DFT results

Crystal & Space group & System & Theory & Remark & Result & experimental value \\
\hline
Sm$_5$Co$_7$BH$_9$ & P4/nmm & double counting: fixed, bands: r2scan, kelvin: 600 & r2SCAN+DMFT at 600 K with a fixed double counting, paramagnetic & 4f levels left out; 4f moments left out & paramagnet's gap by DMFT 0.0 eV; paramagnet's largest lasting local moment along one axis by DMFT 0.89 μB; largest instantaneous local moment along one axis by DMFT 1.61 μB & - \\
SrO$_2$ (strontium oxide) & P1 & - & DFT-r2SCAN & - & electronic permittivity by r2SCAN 3.46 & - \\
MnSe (manganese selenide) & P4/nmm & transition: Néel & HSE06 fit to orders, Monte Carlo & - & Néel temperature by the fit to orders in HSE06 351 K & MnSe (NaCl type, Fm-3m): Néel temperature = 150 K (electrical measurements) \\
Ni-Pd-Cu compound NiPd$_6$Cu$_7$ & R-3 & - & DFT-r2SCAN & - & volume 13.0 Å³ per atom & - \\
YMn2CmO3Se2 & C222 & - & DFT-HSE06 & - & calculated least direct gap 2.90 eV; density 6.85 g/cm³; energy above competing phases 60 meV/atom & - \\
CoRh$_2$Se$_4$ (cobalt rhodium selenide) & Fd-3m & - & DFT-r2SCAN & - & largest atomic moment 2.12 μB; magnetisation 0.00 T; lead of parallel spins over the best other order -131 meV per magnetic atom & - \\
La$_2$VTe$_5$ (lanthanum vanadium telluride) & P2$_1$/m & - & r2SCAN+rVV10 & - & magnetic moment 0.00 μB per atom & - \\
Bi$_2$CoSnO$_6$ (bismuth cobalt tin oxide) & P2$_1$/c & - & HSE06+D3 & - & volume 12.4 Å³ per atom & - \\